DFT results

We ran r2SCAN+rVV10 on orthorhombic CsCdAs (Cmcm, orthorhombic) and found that its volume is 38.2 Å³ per atom. When orthorhombic LiSCN (Pnma, orthorhombic) is calculated with PBE, the energy of formation is -0.35 eV per atom. We ran r2SCAN on monoclinic Li2CuCl4 (C2/m, monoclinic) and found that its Bader charge of Cl is -0.71 e. When Cu2Fe2SeS3 (C2) is calculated with r2SCAN+rVV10, the density is 4.65 g/cm³, the energy above competing phases is 8 meV/atom and the cohesive energy is 4.24 eV/atom.